First-principles data

Q: What does r²SCAN give for VRu2Pd (P4/mmm)?
A: The heat of formation is -0.11 eV/atom.

Task: estimate the r2SCAN+U result for EuCrF5 (P2_1/c, #14).
Answer: ⟨q_Bader⟩(Eu) 1.95 e, ⟨q_Bader⟩(Cr) 1.94 e and ⟨q_Bader⟩(F) -0.78 e

Q: What does r²SCAN give for Tb2Mo3Si4 (P2_1/c, #14)?
A: The stiffness coefficient c11 is 290 GPa, the stiffness coefficient c12 is 111 GPa, the stiffness coefficient c13 is 93.9 GPa, the stiffness coefficient c22 is 286 GPa, the stiffness coefficient c23 is 88.2 GPa and the stiffness coefficient c33 is 317 GPa.

Task: estimate the r2SCAN+rVV10 result for 2H-PbI2 (P-3m1).
Answer: electron DOS mass mde 0.45 m₀, conduction-band effective DOS at 300 K 7.6e+18 per cm³, energy offset of the second conduction band from the first 0.80 eV, effective mass (holes) 1.1 m₀, hole density-of-states effective mass 1.1 m₀ and hole effective density of states (Nv) at 300 K 3.1e+19 per cm³

Task: estimate the r²SCAN result for Pd8Sn2Bi (Immm, #71).
Answer: reflectivity for light of wavelength 450 nm 53 %, reflectivity for light of wavelength 550 nm 61 %, reflectivity for light of wavelength 633 nm 63 % and reflectivity for light of wavelength 650 nm 63 %

Q: What does r2SCAN+U give for BaDyFe4O7 (P1)?
A: The B/G is 3.26, the longitudinal sound velocity is 5.18 km/s, the shear sound velocity is 2.42 km/s, the Debye-averaged speed of sound is 2.72 km/s, the Debye characteristic temperature is 337 K and the theoretical minimum κL is 0.97 W/(m·K).

Task: estimate the r2SCAN+rVV10 result for RbNaPuS3 (P21/m).
Answer: ⟨V_Bader⟩(Rb) 28.0 Å^3, ⟨V_Bader⟩(Na) 10.3 Å^3, ⟨V_Bader⟩(Pu) 19.2 Å^3 and ⟨V_Bader⟩(S) 34.9 Å^3

Q: What does r²SCAN give for Y2Rh4Ga5 (Fmmm, #69)?
A: The ⟨V_Bader⟩(Y) is 16.3 Å^3, the ⟨V_Bader⟩(Rh) is 21.2 Å^3 and the ⟨V_Bader⟩(Ga) is 15.7 Å^3.